Calculated properties

NO adlayer/TiSi(210) (Si-terminated, b < c < a), 0.97 nm² cell by RPBE//rev-vdW-DF2 (remark: not checked against measurements; the surface itself rearranges; a forced packing, past saturation) → mean adsorption energy (per adsorbate, negative for favorable adsorption) at a surface density of 13.3 nm⁻² -1.03 eV
an adlayer of CO on Co/Si-terminated CoSi2(110), 1.21 nm² cell by optB88-vdW//rev-vdW-DF2 (remark: not checked against measurements) → mean adsorption energy (per adsorbate, negative for favorable adsorption) at a surface density of 9.9 nm⁻² -1.31 eV, mean adsorption energy (per adsorbate, negative for favorable adsorption) at a surface density of 10.7 nm⁻² -1.17 eV
adlayer of dmbd on Ru(0001), 1.59 nm² cell, dmbd: 2,3-dimethylbutadiene by RPBE//rev-vdW-DF2 (remark: not checked against measurements; a forced packing, past saturation; lies above a mixture of thinner and denser layers in rev-vdW-DF2) → mean adsorption energy (per adsorbate, negative for favorable adsorption) at a surface density of 3.1 nm⁻² 0.38 eV
an adlayer of CO on Al/Ni-terminated NiAl(110), 0.94 nm² cell by rev-vdW-DF2 (remark: not checked against measurements; a forced packing, past saturation; lies above a mixture of thinner and denser layers in rev-vdW-DF2) → mean adsorption energy (per adsorbate, negative for favorable adsorption) at a surface density of 13.8 nm⁻² -0.73 eV